DFT results

| Compound | Space group | Case | Method | Phonon frequency at which cumulative κ$_{lat}$ reaches 50% of the total [cm⁻¹] | Phonon frequency at which cumulative κ$_{lat}$ reaches 90% of the total [cm⁻¹] |
|---|---|---|---|---|---|
| CeNF | P4/nmm | at 300 K | r2SCAN | 105 | 393 |